According to DFT (r2SCAN), AlZn2SrGe (space group I4mm) has an absorption cross section per particle volume (C_abs/V) for a small sphere immersed in water, 400 to 700 nm of 12 μm²/μm³ and an absorption cross section per particle volume (C_abs/V) for a small sphere immersed in water, 700 to 1350 nm of 6.6 μm²/μm³.
At the DFT (r2SCAN) level, Pt2NiZr (space group P4/mmm) shows an absorption cross section per particle volume (C_abs/V) for a small sphere immersed in water, 400 to 700 nm of 7.0 μm²/μm³ and an absorption cross section per particle volume (C_abs/V) for a small sphere immersed in water, 700 to 1350 nm of 1.6 μm²/μm³.
At the DFT (r2SCAN) level, Au2Ag3Mg (space group R32) shows an absorption cross section per particle volume (C_abs/V) for a small sphere immersed in water, 400 to 700 nm of 33 μm²/μm³ and an absorption cross section per particle volume (C_abs/V) for a small sphere immersed in water, 700 to 1350 nm of 1.8 μm²/μm³.
According to DFT (r2SCAN), Pt2IrCoLa6 (space group R3) has an absorption cross section per particle volume (C_abs/V) for a small sphere immersed in water, 400 to 700 nm of 20 μm²/μm³ and an absorption cross section per particle volume (C_abs/V) for a small sphere immersed in water, 700 to 1350 nm of 5.9 μm²/μm³.
According to r2SCAN+U, Ni3O4 (space group Fd-3m) has an absorption cross section per particle volume (C_abs/V) for a small sphere immersed in water, 400 to 700 nm of 27 μm²/μm³ and an absorption cross section per particle volume (C_abs/V) for a small sphere immersed in water, 700 to 1350 nm of 11 μm²/μm³.
At the DFT (r2SCAN) level, La2PdZn3Ge4 (space group P-4m2) shows an absorption cross section per particle volume (C_abs/V) for a small sphere immersed in water, 400 to 700 nm of 14 μm²/μm³ and an absorption cross section per particle volume (C_abs/V) for a small sphere immersed in water, 700 to 1350 nm of 4.1 μm²/μm³.
According to DFT (r2SCAN), CoMo4V5 (space group P4/mmm) has an absorption cross section per particle volume (C_abs/V) for a small sphere immersed in water, 400 to 700 nm of 9.9 μm²/μm³ and an absorption cross section per particle volume (C_abs/V) for a small sphere immersed in water, 700 to 1350 nm of 3.7 μm²/μm³.
At the DFT (r2SCAN) level, MoW2Nb (space group F-43m) shows an absorption cross section per particle volume (C_abs/V) for a small sphere immersed in water, 400 to 700 nm of 11 μm²/μm³ and an absorption cross section per particle volume (C_abs/V) for a small sphere immersed in water, 700 to 1350 nm of 4.0 μm²/μm³.
At the DFT (r2SCAN) level, Ga2RhFe (space group P4/mmm) shows an absorption cross section per particle volume (C_abs/V) for a small sphere immersed in water, 400 to 700 nm of 14 μm²/μm³ and an absorption cross section per particle volume (C_abs/V) for a small sphere immersed in water, 700 to 1350 nm of 3.7 μm²/μm³.
According to r2SCAN+rVV10, PtNbSe4 (space group Cm) has an absorption cross section per particle volume (C_abs/V) for a small sphere immersed in water, 400 to 700 nm of 10 μm²/μm³ and an absorption cross section per particle volume (C_abs/V) for a small sphere immersed in water, 700 to 1350 nm of 5.6 μm²/μm³.
According to DFT (r2SCAN), Al2ZnNi4Y (space group R-3m) has an absorption cross section per particle volume (C_abs/V) for a small sphere immersed in water, 400 to 700 nm of 26 μm²/μm³ and an absorption cross section per particle volume (C_abs/V) for a small sphere immersed in water, 700 to 1350 nm of 4.4 μm²/μm³.
According to DFT (r2SCAN), GaIrSc2 (space group Fm-3m) has an absorption cross section per particle volume (C_abs/V) for a small sphere immersed in water, 400 to 700 nm of 15 μm²/μm³ and an absorption cross section per particle volume (C_abs/V) for a small sphere immersed in water, 700 to 1350 nm of 6.9 μm²/μm³.
At the DFT (r2SCAN) level, Ga2MnTa6 (space group P-62m) shows an absorption cross section per particle volume (C_abs/V) for a small sphere immersed in water, 400 to 700 nm of 12 μm²/μm³ and an absorption cross section per particle volume (C_abs/V) for a small sphere immersed in water, 700 to 1350 nm of 4.3 μm²/μm³.
According to DFT (r2SCAN), Sr3Ru4Sn4 (space group I-43m) has an absorption cross section per particle volume (C_abs/V) for a small sphere immersed in water, 400 to 700 nm of 16 μm²/μm³ and an absorption cross section per particle volume (C_abs/V) for a small sphere immersed in water, 700 to 1350 nm of 7.2 μm²/μm³.
According to DFT (r2SCAN), CaCu2Sb2 (space group P4/nmm) has an absorption cross section per particle volume (C_abs/V) for a small sphere immersed in water, 400 to 700 nm of 11 μm²/μm³ and an absorption cross section per particle volume (C_abs/V) for a small sphere immersed in water, 700 to 1350 nm of 8.9 μm²/μm³.
At the DFT (r2SCAN) level, PdY (space group Pnma) shows an absorption cross section per particle volume (C_abs/V) for a small sphere immersed in water, 400 to 700 nm of 22 μm²/μm³ and an absorption cross section per particle volume (C_abs/V) for a small sphere immersed in water, 700 to 1350 nm of 6.4 μm²/μm³.
According to DFT (r2SCAN), MoCaB3 (space group P21/m) has an absorption cross section per particle volume (C_abs/V) for a small sphere immersed in water, 400 to 700 nm of 17 μm²/μm³ and an absorption cross section per particle volume (C_abs/V) for a small sphere immersed in water, 700 to 1350 nm of 6.1 μm²/μm³.
At the r2SCAN+U level, Rh2MnO6 (space group P42/mnm) shows an absorption cross section per particle volume (C_abs/V) for a small sphere immersed in water, 400 to 700 nm of 13 μm²/μm³ and an absorption cross section per particle volume (C_abs/V) for a small sphere immersed in water, 700 to 1350 nm of 6.4 μm²/μm³.
According to DFT (r2SCAN), CuLaAsF (space group P4/nmm) has an absorption cross section per particle volume (C_abs/V) for a small sphere immersed in water, 400 to 700 nm of 10 μm²/μm³ and an absorption cross section per particle volume (C_abs/V) for a small sphere immersed in water, 700 to 1350 nm of 1.3 μm²/μm³.
According to DFT (r2SCAN), Zn4PtRh2 (space group I4/mmm) has an absorption cross section per particle volume (C_abs/V) for a small sphere immersed in water, 400 to 700 nm of 16 μm²/μm³ and an absorption cross section per particle volume (C_abs/V) for a small sphere immersed in water, 700 to 1350 nm of 4.4 μm²/μm³.
According to DFT (r2SCAN), Ca2RuGa6 (space group P-3m1) has an absorption cross section per particle volume (C_abs/V) for a small sphere immersed in water, 400 to 700 nm of 15 μm²/μm³ and an absorption cross section per particle volume (C_abs/V) for a small sphere immersed in water, 700 to 1350 nm of 3.4 μm²/μm³.
According to DFT (r2SCAN), Fe6CoIr (space group P4/mmm) has an absorption cross section per particle volume (C_abs/V) for a small sphere immersed in water, 400 to 700 nm of 15 μm²/μm³ and an absorption cross section per particle volume (C_abs/V) for a small sphere immersed in water, 700 to 1350 nm of 4.7 μm²/μm³.
According to DFT (r2SCAN), AlZn5Ag2 (space group Pbam) has an absorption cross section per particle volume (C_abs/V) for a small sphere immersed in water, 400 to 700 nm of 11 μm²/μm³ and an absorption cross section per particle volume (C_abs/V) for a small sphere immersed in water, 700 to 1350 nm of 1.4 μm²/μm³.
According to r2SCAN+rVV10, Rh2CoTe6 (space group C2/m) has an absorption cross section per particle volume (C_abs/V) for a small sphere immersed in water, 400 to 700 nm of 16 μm²/μm³ and an absorption cross section per particle volume (C_abs/V) for a small sphere immersed in water, 700 to 1350 nm of 6.2 μm²/μm³.
According to DFT (r2SCAN), Sr2ScRh4As3 (space group P-4m2) has an absorption cross section per particle volume (C_abs/V) for a small sphere immersed in water, 400 to 700 nm of 15 μm²/μm³ and an absorption cross section per particle volume (C_abs/V) for a small sphere immersed in water, 700 to 1350 nm of 7.3 μm²/μm³.
According to r2SCAN+rVV10, HgAc2O2 (space group I4/mmm) has an absorption cross section per particle volume (C_abs/V) for a small sphere immersed in water, 400 to 700 nm of 21 μm²/μm³ and an absorption cross section per particle volume (C_abs/V) for a small sphere immersed in water, 700 to 1350 nm of 28 μm²/μm³.
At the DFT (r2SCAN) level, Mg3GaSn2 (space group Cmmm) shows an absorption cross section per particle volume (C_abs/V) for a small sphere immersed in water, 400 to 700 nm of 6.5 μm²/μm³ and an absorption cross section per particle volume (C_abs/V) for a small sphere immersed in water, 700 to 1350 nm of 3.0 μm²/μm³.
At the DFT (r2SCAN) level, ZnIrY (space group Cmcm) shows an absorption cross section per particle volume (C_abs/V) for a small sphere immersed in water, 400 to 700 nm of 17 μm²/μm³ and an absorption cross section per particle volume (C_abs/V) for a small sphere immersed in water, 700 to 1350 nm of 5.2 μm²/μm³.
At the DFT (r2SCAN) level, Ba2SrPt7B2 (space group R-3m) shows an absorption cross section per particle volume (C_abs/V) for a small sphere immersed in water, 400 to 700 nm of 19 μm²/μm³ and an absorption cross section per particle volume (C_abs/V) for a small sphere immersed in water, 700 to 1350 nm of 5.0 μm²/μm³.
At the DFT (r2SCAN) level, Zn5MoTi6 (space group Cmmm) shows an absorption cross section per particle volume (C_abs/V) for a small sphere immersed in water, 400 to 700 nm of 12 μm²/μm³ and an absorption cross section per particle volume (C_abs/V) for a small sphere immersed in water, 700 to 1350 nm of 4.1 μm²/μm³.
According to r2SCAN+rVV10, BiLa5Sb4 (space group Immm) has an absorption cross section per particle volume (C_abs/V) for a small sphere immersed in water, 400 to 700 nm of 11 μm²/μm³ and an absorption cross section per particle volume (C_abs/V) for a small sphere immersed in water, 700 to 1350 nm of 4.8 μm²/μm³.
According to DFT (r2SCAN), ZnBa2Si (space group Amm2) has an absorption cross section per particle volume (C_abs/V) for a small sphere immersed in water, 400 to 700 nm of 18 μm²/μm³ and an absorption cross section per particle volume (C_abs/V) for a small sphere immersed in water, 700 to 1350 nm of 7.3 μm²/μm³.